DFT results

| Formula | Space group | Functional | Mean formation energy of a set of vacancies [eV] |
|---|---|---|---|
| Al3LaNi2 | Cmcm | r²SCAN | 1.96 |
| Cu2GeNbSiZr | I4mm | r²SCAN | 2.08 |
| ScZrFe2GeSi | Pmma | r²SCAN | 2.28 |
| NiSi3Y2 | Pmmn | r²SCAN | 1.65 |